DFT results

When RaGa₂Br₈ (C2/m) is calculated with r²SCAN+rVV10, the electron density of states mass is 0.39 m_e, the effective density of conduction states at 300 K is 6.1e+18 per cm³, the distance to the next conduction band is 0.56 eV, the hole mass is 1.8 m_e, the hole density of states mass is 3.0 m_e and the effective density of valence states at 300 K is 1.3e+20 per cm³.

We ran r²SCAN+U on LiCoBO₃ (P1̄) and found that its electron density of states mass is 21 m_e, its effective density of conduction states at 300 K is 2.4e+21 per cm³, its distance to the next conduction band of its spin is 0.00 eV, its hole mass is 22 m_e, its hole density of states mass is 15 m_e and its effective density of valence states at 300 K is 1.5e+21 per cm³.

When BaBi₂O₆ (P3̄1m) is calculated with DFT (r2SCAN), the electron density of states mass is 0.49 m_e, the effective density of conduction states at 300 K is 8.5e+18 per cm³, the distance to the next conduction band is 2.01 eV, the hole mass is 4.3 m_e, the hole density of states mass is 16 m_e and the effective density of valence states at 300 K is 1.6e+21 per cm³.

We ran DFT (r2SCAN) on Ag₃Hf₂F₁₄ (P1̄) and found that its electron density of states mass is 6.1 m_e, its effective density of conduction states at 300 K is 3.8e+20 per cm³, its distance to the next conduction band of its spin is 0.07 eV, its hole mass is 8.4 m_e, its hole density of states mass is 5.9 m_e and its effective density of valence states at 300 K is 3.6e+20 per cm³.